Computed values

With LDA, we obtain for Ga₂SbTe₄ (I4/m) a volume of 28.7 Å³/atom.
Calculations on InIr₃V₂ (P4/mmm) with r²SCAN (remark: without LO-TO splitting) yield a top optical phonon of 310 cm-1.